DFT results

## Ta3W2Mo3 in R-3m, neutral Ta vacancy, 32-atom cell, from the pure elements
r2SCAN results
ΔE$_{f}$: 5.1 eV